α-gallium mononitride, point defect Mo_i, charge +2, spin 1, about Cs symmetry, nucleus: Ga with 4 N at 1.91 to 1.99 Å, 3.87 Å from the atom with the most spin, mean of 2 alike | DFT-HSE06 (remark: the isotropic part lacks core polarization) | isotropic hf interaction constant a of ⁶⁹Ga 6.13 MHz | ⁶⁹Ga anisotropic hyperfine parameter b (A∥ = a + 2b) 0.56 MHz
β-gallium sesquioxide (C2/m, no. 12), N_O-Li_Ga pair, charge +2, spin 1/2, on the Ga site with 4 O at a mean 1.84 Å and the O site with 3 Ga at a mean 1.87 Å, about C1 symmetry, nucleus: Ga with 6 O at 1.91 to 2.17 Å, 3.03 Å from the atom with the most spin | DFT-HSE06 (remark: the isotropic part lacks core polarization) | isotropic hf interaction constant a of ⁶⁹Ga 34.9 MHz | ⁶⁹Ga anisotropic hyperfine parameter b (A∥ = a + 2b) 4.19 MHz